Simulation summary

PBEsol+DMFT gives Ti2Ta4CN5 in P3m1 a highest long-lived on-site d-electron moment in the paramagnetic (PM) phase of 0.246 Bohr magnetons, a max. instantaneous d moment of 1.458 Bohr magnetons and a quasiparticle mass enhancement of 1.198. PBEsol+DMFT predicts that tetragonal Ba2MnO2Cl2 in No. 139 (remark: not the ground state) has a highest long-lived on-site d-electron moment in the paramagnetic (PM) phase of 4.819 Bohr magnetons and a max. instantaneous d moment of 4.838 Bohr magnetons. PBEsol+DMFT gives hexagonal TiSTe in No. 187 a highest long-lived on-site d-electron moment in the paramagnetic (PM) phase of 0.182 Bohr magnetons, a max. instantaneous d moment of 1.593 Bohr magnetons and a quasiparticle mass enhancement of 1.120. PBEsol+DMFT predicts that MgCu2-type LaCo2 has a highest long-lived on-site d-electron moment in the paramagnetic (PM) phase of 0.477 Bohr magnetons, a max. instantaneous d moment of 1.530 Bohr magnetons and a quasiparticle mass enhancement of 1.865. PBEsol+DMFT predicts that NbMoSeTe3 in P3m1 (+3% biaxial strain in the (0001) plane, other dimensions held) has a highest long-lived on-site d-electron moment in the paramagnetic (PM) phase of 0.358 Bohr magnetons, a max. instantaneous d moment of 1.810 Bohr magnetons and a quasiparticle mass enhancement of 1.225. PBEsol+DMFT predicts that orthorhombic Ta2WMoP4 in No. 38 has a highest long-lived on-site d-electron moment in the paramagnetic (PM) phase of 0.109 Bohr magnetons, a max. instantaneous d moment of 1.728 Bohr magnetons and a quasiparticle mass enhancement of 1.038. PBEsol+DMFT gives ZnPd5As in P4/mmm a highest long-lived on-site d-electron moment in the paramagnetic (PM) phase of 0.015 Bohr magnetons, a max. instantaneous d moment of 0.666 Bohr magnetons and a quasiparticle mass enhancement of 1.022. PBEsol+DMFT predicts that rhombohedral Mo4Rh in No. 166 has a highest long-lived on-site d-electron moment in the paramagnetic (PM) phase of 0.125 Bohr magnetons, a max. instantaneous d moment of 1.756 Bohr magnetons and a quasiparticle mass enhancement of 1.142. PBEsol+DMFT gives cubic PtPdNi4 in No. 216 a highest long-lived on-site d-electron moment in the paramagnetic (PM) phase of 0.568 Bohr magnetons, a max. instantaneous d moment of 1.044 Bohr magnetons and a quasiparticle mass enhancement of 2.970. PBEsol+DMFT predicts that tetragonal VPt in No. 129 has a highest long-lived on-site d-electron moment in the paramagnetic (PM) phase of 0.248 Bohr magnetons, a max. instantaneous d moment of 1.887 Bohr magnetons and a quasiparticle mass enhancement of 1.271. PBEsol+DMFT predicts that cubic Co3Al in No. 225 has a highest long-lived on-site d-electron moment in the paramagnetic (PM) phase of 1.522 Bohr magnetons, a max. instantaneous d moment of 1.836 Bohr magnetons and a quasiparticle mass enhancement of 4.347. PBEsol+DMFT gives hexagonal Nb4GeSiN2 in No. 187 a highest long-lived on-site d-electron moment in the paramagnetic (PM) phase of 0.100 Bohr magnetons, a max. instantaneous d moment of 1.688 Bohr magnetons and a quasiparticle mass enhancement of 1.084. PBEsol+DMFT gives hexagonal Mg3Rh2PtIn3 in No. 189 a highest long-lived on-site d-electron moment in the paramagnetic (PM) phase of 0.073 Bohr magnetons, a max. instantaneous d moment of 1.093 Bohr magnetons and a quasiparticle mass enhancement of 1.064. PBEsol+DMFT predicts that cubic NbNiCo4 in No. 216 has a highest long-lived on-site d-electron moment in the paramagnetic (PM) phase of 0.516 Bohr magnetons, a max. instantaneous d moment of 1.756 Bohr magnetons and a quasiparticle mass enhancement of 1.902. PBEsol+DMFT predicts that tetragonal Ti2NiAg in No. 123 (same cell size and shape as Sc2NiAg) has a highest long-lived on-site d-electron moment in the paramagnetic (PM) phase of 0.555 Bohr magnetons, a max. instantaneous d moment of 1.745 Bohr magnetons and a quasiparticle mass enhancement of 1.534. PBEsol+DMFT gives monoclinic Ni2Ge3O8 in No. 12 a highest long-lived on-site d-electron moment in the paramagnetic (PM) phase of 1.899 Bohr magnetons and a max. instantaneous d moment of 1.927 Bohr magnetons.